Calculated properties

crystal  space group  system  theory  remark  result
an isolated pair of neutral Rb and La atoms  -  lowest electronic state found, spin-unrestricted  scalar-relativistic LDA  unlike r2SCAN's  twice the total spin projection (2S_z) at 0.6 Å 2; twice the total spin projection (2S_z) at 1.2 Å 0.00; twice the total spin projection (2S_z) at 1.3 Å 0.00; twice the total spin projection (2S_z) at 1.5 Å 2; twice the total spin projection (2S_z) at 1.6 Å 2
reaction 1/4 [CuCl]4(g) + 1/2 H2(g) → Cu(s) + HCl(g)  -  -  optB88-vdW//rev-vdW-DF2  this method missed its lab check, putting depositions too far uphill  ΔE_el for the reaction -0.07 eV; ΔG at 200 °C with each gas at 1 bar -0.18 eV; ΔG at 300 °C with each gas at 1 bar -0.20 eV; ΔG at 400 °C with each gas at 1 bar -0.22 eV
AlN  -  Pt substitutional on Al (Pt_Al), -3 charge state, Pt relaxed off-center, excluding scattering by free carriers, orientationally averaged  PBEsol (partly with r2SCAN force constants) + T-matrix and Boltzmann transport  the same calculation in r2SCAN missed its lab check on dopants that give free carriers; the defect's scattering is probably a little low; rough, as it's largely extrapolated to long waves  phonon thermal conductivity at 300 K and a defect density of 1 × 10²¹ cm⁻³ 15.8 W/m·K
α-Al2O3  R-3c  C-C pair (C_Al–C_Al), charge -4, C1 symmetry, local vibrational mode: the highest of 5, shared by the defect's C and C  DFT (r2SCAN)  its lab check passed, but had no case like this  Δω_harm (¹²C→¹³C at both defect C atoms) -68.9 1/cm; harmonic wavenumber shift Δν for ¹⁸O-for-¹⁶O substitution at one oxygen atom 1.31 Å from the defect's carbon -3.2 1/cm
gas-phase reaction GeF2(OH)2 → GeF2(OH) + OH  -  -  CCSD(T)//PBE0-D3(BJ)  not checked against measurements  bond dissociation energy at 298 K (as an enthalpy) 447.0 kJ mol⁻¹
a single Mo adatom at a close-packed step, with Ru in every second site of its edge, of Mo(110)  -  -  transition-state theory on PBEsol with r2SCAN+rVV10's prefactor  the same calculation in r2SCAN+rVV10 missed its lab check on barriers; the added element's arrangement is assumed  rate constant k(25 °C) per path for terrace hops 0.78 s⁻¹; rate constant k(100 °C) per path for terrace hops 250 s⁻¹; rate constant k(250 °C) per path for terrace hops 170000 s⁻¹; rate constant k(400 °C) per path for terrace hops 6.6e+06 s⁻¹
gas-phase dissociative ionization e⁻ + InCl(NMe2) → InCl + NMe2⁺ + 2 e⁻  -  -  B2GP-PLYP-D3(BJ)//ωB97X-D3(BJ)  not checked against measurements; a ground state's spin is unsure; the ion is taken intact, though it has a lower isomer  E_th (thermochemical, 0 K) 9.34 eV
the gas-phase dissociation BH3(NCMe) → BH3 + MeCN  -  NCMe: acetonitrile  CCSD(T)//ωB97X-D3(BJ)  not checked against measurements  BDE at 0 K 0.79 eV
reaction TaF3Cl2(g) → TaF2Cl2(g) + F(g)  -  -  B2GP-PLYP-D3(BJ)//ωB97X-D3(BJ)  not checked against measurements  BDE at 0 K 5.75 eV
gaseous Co(O2CH)2  -  name: bis(formato)cobalt  binary-encounter-Bethe (BEB) theory on Hartree-Fock orbitals with an ωB97M-V threshold  not checked against measurements; Hartree-Fock's electronic state may differ from DFT's  electron-impact TICS at 12 eV 0.0620 Å²; electron-impact TICS at 15 eV 0.540 Å²; electron-impact TICS at 20 eV 2.11 Å²; electron-impact TICS at 30 eV 5.45 Å²; electron-impact TICS at 50 eV 9.02 Å²; electron-impact TICS at 70 eV 10.4 Å²
GaAs  -  H-B pair (H_i–B_Ga), charge +1, atom: Ga with 1 H at 1.92 Å and 3 As at 2.39 to 2.40 Å, 1.9 Å from the defect  PBEsol ΔSCF on r2SCAN geometries  such values missed their lab check, which had only other elements; one k-point can split like atoms by about 0.3 eV  ΔBE(Ga 2p) vs. defect-free bulk 0.66 eV
IrBr2⁺ + Br + 2e⁻ channel in electron ionization of gaseous IrBr3  -  -  ωB97M-V//ωB97X-D3(BJ)  not checked against measurements; a ground state's spin is unsure  E_th (thermochemical, 0 K) 11.58 eV
(001)-oriented polar orthorhombic Hf0.5Zr0.5O2 (space group Pca2_1) between short-circuited tantalum-terminated TaN(111) electrodes  -  8 cation monolayers, chemically ordered, rocksalt TaN epitaxially strained to the ferroelectric, atomically sharp interfaces, monodomain, P referenced to the Fm-3m fluorite phase  RPBE on r2SCAN+rVV10 geometries  the same calculation in HSE06 missed its lab check; an electrode reconstructed  electron SBH at the interface on the tail side of the polarization vector 0.95 eV; electron Schottky barrier height with polarization pointing toward the interface 1.54 eV; hole Schottky barrier height with polarization pointing away from the interface 3.23 eV; hole Schottky barrier height with polarization pointing toward the interface 2.63 eV
MnP-type NiSi(010)/28.1 O atoms per nm²/MnP-type NiSi(010) junction  -  stack given from the bottom upwards, close-packed rows aligned  LAK + Landauer transport  the same calculation in r2SCAN missed its lab check on sharp joins of pure metals; an idealized interface; tunneling, so only an order of magnitude; a lower structure may exist  specific resistance (resistance × area) 881 fΩ m²; mean electron reflectance 99.8 %; Landauer conductance divided by cross-sectional area 0.001133 ×10¹⁵ S/m²
molecule of O2 occupying an interstice of an amorphous InGaZnO4 network quenched at 3 kelvin per picosecond  -  at a site beside a void where it rests at charge 0 as a triplet O2 molecule, with O bonded to Zn at 2.25 Å, and O bonded to In at 2.52 Å  HSE06 (relaxed in HSE06)  a learned potential made the glass; not checked against measurements, and a related check on crystals missed; one site in one model  (0/2−) CTL below the CBM 0.74 eV; (0/−) CTL below the CBM 0.99 eV; (−/2−) CTL below the CBM 0.49 eV
SiF4 on Si-terminated tetragonal MoSi2(112)  -  -  rev-vdW-DF2  -  intra-adsorbate F–Si bond length 1.57 Å